[HSE06 hybrid DFT] sapphire (Al2O3), F–C complex (F_{O}–C_{Al}), charge +1, spin 1/2, about C1 symmetry, nucleus: F with 3 Al at 1.85 to 2.11 Å, part of the defect, 2.97 Å from the atom with the most spin (remark: in a test radical the isotropic part was over 25% off the all-electron value): Fermi contact hyperfine constant for ¹⁹F = 11.4 MHz, axial component b of the fluorine-19 hyperfine interaction (A∥ = a_iso + 2b) = 2.14 MHz
[DD-PBE0 on HSE06 geometries] wurtzite ZnO (space group P63mc), Ag on Zn's site next to F on O's site, charge +1, spin 1/2, about Cs symmetry, nucleus: F with 3 Zn at 2.08 to 2.11 Å, part of the defect, 2.58 Å from the atom with the most spin: Fermi contact hyperfine constant for ¹⁹F = -14.9 MHz, axial component b of the fluorine-19 hyperfine interaction (A∥ = a_iso + 2b) = 2.42 MHz, integrated spin magnetization in the atom's Voronoi volume = -0.002 electrons
[r2SCAN on HSE06 geometries] zircon-type HfSiO4, Ti–F complex (Ti_{Hf}–F_{O}), charge 0, spin 1/2, about Cs symmetry, nucleus: F with 1 Si at 1.65 Å and 1 Hf at 2.23 Å, part of the defect, 2.77 Å from the atom with the most spin (remark: in a test radical the isotropic part was over 25% off the all-electron value): Fermi contact hyperfine constant for ¹⁹F = 128 MHz, axial component b of the fluorine-19 hyperfine interaction (A∥ = a_iso + 2b) = 16.4 MHz
[HSE06 hybrid DFT] m-HfO2, Ti–F complex (Ti_{Hf}–F_{O}), charge -1, spin 1, on the O site with 3 Hf at a mean 2.08 Å, about C1 symmetry, nucleus: F with 2 Hf at 2.10 to 2.22 Å and 1 Ti at 2.22 Å, part of the defect, 2.22 Å from the atom with the most spin (remark: in a test radical the isotropic part was over 25% off the all-electron value): Fermi contact hyperfine constant for ¹⁹F = -0.37 MHz, axial component b of the fluorine-19 hyperfine interaction (A∥ = a_iso + 2b) = 5.33 MHz